Simulation summary

Q: What does r2SCAN+D3(BJ) give for TiSn2S4Te2 (Cm)?
A: The bulk modulus is 26 GPa.